Computed values

Al4C2SeS (I-4); DFT (r2SCAN); sulfur electric field gradient (V_zz): -3.16 ×10²¹ V/m²; η_Q(S): 0.00; absolute value of eQV_zz/h at the sulfur nucleus: 5.31 MHz; highest nuclear quadrupole resonance frequency of sulfur: 2.66 MHz
monoclinic C8H8Cl2O6 (P2_1/c, no. 14); r²SCAN+rVV10; chlorine electric field gradient (V_zz): 36.4 ×10²¹ V/m²; η_Q(Cl): 0.18; absolute value of eQV_zz/h at the chlorine nucleus: 71.9 MHz; highest nuclear quadrupole resonance frequency of chlorine: 36.1 MHz
trigonal NiRuSbO6 (P-31c, no. 163); r²SCAN+U; oxygen electric field gradient (V_zz): -8.72 ×10²¹ V/m²; η_Q(O): 0.19; absolute value of eQV_zz/h at the oxygen nucleus: 5.40 MHz; highest nuclear quadrupole resonance frequency of oxygen: 1.61 MHz
LaNiAg (Cmcm); DFT (r2SCAN); lanthanum electric field gradient (V_zz): 3.62 ×10²¹ V/m²; η_Q(La): 0.21; absolute value of eQV_zz/h at the lanthanum nucleus: 18.0 MHz; highest nuclear quadrupole resonance frequency of lanthanum: 3.85 MHz; nickel electric field gradient (V_zz): 5.26 ×10²¹ V/m²; η_Q(Ni): 0.48